DFT-r2SCAN predicts that KC₂O₂N₅ in P1̄ has a stiffness coefficient c44 of 7.7 GPa, a stiffness coefficient c55 of 8.7 GPa, a stiffness coefficient c66 of 11.2 GPa, a stiffness coefficient c14 of -1.4 GPa, a stiffness coefficient c15 of -2.5 GPa and a stiffness coefficient c16 of -1.3 GPa. r2SCAN+rVV10 gives C6H10O in P212121 a stiffness coefficient c11 of 19.7 GPa, a stiffness coefficient c12 of 5.3 GPa, a stiffness coefficient c13 of 5.8 GPa, a stiffness coefficient c22 of 19.8 GPa, a stiffness coefficient c23 of 11.2 GPa and a stiffness coefficient c33 of 17.0 GPa. r2SCAN+U gives In₃Mn₅O₁₂ in P1 a stiffness coefficient c11 of 309 GPa, a stiffness coefficient c12 of 151 GPa, a stiffness coefficient c13 of 124 GPa, a stiffness coefficient c22 of 360 GPa, a stiffness coefficient c23 of 117 GPa and a stiffness coefficient c33 of 198 GPa. r2SCAN+rVV10 gives TlK₄I₅ in I4/m a stiffness coefficient c11 of 33.2 GPa, a stiffness coefficient c12 of 8.3 GPa, a stiffness coefficient c13 of 3.1 GPa, a stiffness coefficient c33 of 38.4 GPa, a stiffness coefficient c44 of 3.3 GPa and a stiffness coefficient c66 of 8.4 GPa. DFT-r2SCAN predicts that SrMg3Cu8 in R3m has a stiffness coefficient c11 of 143 GPa, a stiffness coefficient c12 of 68.8 GPa, a stiffness coefficient c13 of 56.0 GPa, a stiffness coefficient c33 of 116 GPa, a stiffness coefficient c44 of 30.2 GPa and a stiffness coefficient c14 of -5.7 GPa. r2SCAN+rVV10 gives Sb₄Te₃ in R3̄m a stiffness coefficient c11 of 82.8 GPa, a stiffness coefficient c12 of 23.4 GPa, a stiffness coefficient c13 of 22.4 GPa, a stiffness coefficient c33 of 34.2 GPa, a stiffness coefficient c44 of 27.9 GPa and a stiffness coefficient c14 of -14.9 GPa. DFT-r2SCAN predicts that AgMg₄Ca in Pmma has a stiffness coefficient c44 of 30.1 GPa, a stiffness coefficient c55 of 21.3 GPa and a stiffness coefficient c66 of 39.5 GPa. DFT-r2SCAN predicts that WPb₂O₅ in C2/m has a stiffness coefficient c44 of 7.6 GPa, a stiffness coefficient c55 of 20.5 GPa, a stiffness coefficient c66 of 13.3 GPa, a stiffness coefficient c15 of 3.1 GPa, a stiffness coefficient c25 of 4.7 GPa and a stiffness coefficient c35 of -16.0 GPa. DFT-r2SCAN predicts that Ti₂ZrHfN₄ in P2/m has a stiffness coefficient c44 of 194 GPa, a stiffness coefficient c55 of 194 GPa, a stiffness coefficient c66 of 176 GPa, a stiffness coefficient c15 of -34.5 GPa, a stiffness coefficient c25 of 35.1 GPa and a stiffness coefficient c35 of 7.5 GPa. r2SCAN+rVV10 predicts that La4RhSe3 in Cmmm has a stiffness coefficient c11 of 110 GPa, a stiffness coefficient c12 of 44.2 GPa, a stiffness coefficient c13 of 67.2 GPa, a stiffness coefficient c22 of 84.4 GPa, a stiffness coefficient c23 of 42.1 GPa and a stiffness coefficient c33 of 120 GPa. r2SCAN+rVV10 gives Ta₂TiS₆ in C2/m a stiffness coefficient c44 of 42.6 GPa, a stiffness coefficient c55 of 47.3 GPa, a stiffness coefficient c66 of 31.9 GPa, a stiffness coefficient c15 of 21.8 GPa, a stiffness coefficient c25 of 12.8 GPa and a stiffness coefficient c35 of 38.5 GPa. DFT-r2SCAN predicts that Mn₁₆SiC₄ in C2/m has a stiffness coefficient c46 of -5.8 GPa. DFT-r2SCAN predicts that AlGaPd₂Ba in P4/nmm has a stiffness coefficient c11 of 93.0 GPa, a stiffness coefficient c12 of 52.5 GPa, a stiffness coefficient c13 of 55.4 GPa, a stiffness coefficient c33 of 52.0 GPa, a stiffness coefficient c44 of 33.4 GPa and a stiffness coefficient c66 of 5.2 GPa. r2SCAN+rVV10 predicts that NbS₂F₂ in P1̄ has a stiffness coefficient c45 of 1.8 GPa, a stiffness coefficient c46 of -2.6 GPa and a stiffness coefficient c56 of -1.4 GPa. r2SCAN+rVV10 gives As₅Te₇I in Cm a stiffness coefficient c11 of 35.7 GPa, a stiffness coefficient c12 of 8.2 GPa, a stiffness coefficient c13 of 7.7 GPa, a stiffness coefficient c22 of 85.8 GPa, a stiffness coefficient c23 of 19.7 GPa and a stiffness coefficient c33 of 31.3 GPa. DFT-r2SCAN predicts that AlMn₆P₄ in P6̄m2 has a stiffness coefficient c11 of 242 GPa, a stiffness coefficient c12 of 76.3 GPa, a stiffness coefficient c13 of 55.1 GPa, a stiffness coefficient c33 of 181 GPa and a stiffness coefficient c44 of 60.0 GPa. DFT-r2SCAN gives PtHfSi in Pnma a stiffness coefficient c44 of 119 GPa, a stiffness coefficient c55 of 118 GPa and a stiffness coefficient c66 of 125 GPa. DFT-r2SCAN gives CoSr₂N₂ in C2/m a stiffness coefficient c44 of 19.8 GPa, a stiffness coefficient c55 of 23.2 GPa, a stiffness coefficient c66 of 23.5 GPa, a stiffness coefficient c15 of 8.0 GPa, a stiffness coefficient c25 of -4.4 GPa and a stiffness coefficient c35 of 19.1 GPa. DFT-r2SCAN gives CrAg₆F₁₂ in R3̄ a stiffness coefficient c15 of -1.3 GPa. DFT-r2SCAN predicts that AlVTi in P6₃/mmc has a stiffness coefficient c11 of 254 GPa, a stiffness coefficient c12 of 82.8 GPa, a stiffness coefficient c13 of 33.7 GPa, a stiffness coefficient c33 of 228 GPa and a stiffness coefficient c44 of 76.0 GPa. r2SCAN+rVV10 gives C2H3CuN4 in P21/c a stiffness coefficient c11 of 27.5 GPa, a stiffness coefficient c12 of 21.2 GPa, a stiffness coefficient c13 of 15.8 GPa, a stiffness coefficient c22 of 103 GPa, a stiffness coefficient c23 of 60.6 GPa and a stiffness coefficient c33 of 107 GPa. DFT-r2SCAN gives Ru₂SrBP in I4mm a stiffness coefficient c11 of 247 GPa, a stiffness coefficient c12 of 77.4 GPa, a stiffness coefficient c13 of 44.7 GPa, a stiffness coefficient c33 of 109 GPa, a stiffness coefficient c44 of 32.5 GPa and a stiffness coefficient c66 of 123 GPa. r2SCAN+rVV10 predicts that Cu₂Se in C2/m has a stiffness coefficient c11 of 146 GPa, a stiffness coefficient c12 of 75.1 GPa, a stiffness coefficient c13 of 22.5 GPa, a stiffness coefficient c22 of 113 GPa, a stiffness coefficient c23 of 20.2 GPa and a stiffness coefficient c33 of 44.2 GPa. DFT-r2SCAN predicts that Cu4Au5Zn4 in I4/m has a stiffness coefficient c11 of 158 GPa, a stiffness coefficient c12 of 121 GPa, a stiffness coefficient c13 of 125 GPa, a stiffness coefficient c33 of 155 GPa, a stiffness coefficient c44 of 54.5 GPa and a stiffness coefficient c66 of 32.8 GPa.